Computed values

At the r2SCAN+rVV10 level, BeIn₂Cl₄ (I4̄2m) shows an ab-plane hole mass of 2.8 m₀ and a c-axis hole mass m_h,c of 0.029 m₀. At the r2SCAN + SOC level, Cs₂SeS₂ (Cmc2₁) shows a SOC-induced valence-band spin splitting of 9 meV, a magnitude of the conduction-band spin splitting of 5 meV and a CB spin-splitting coefficient α of 0.12 eV Å.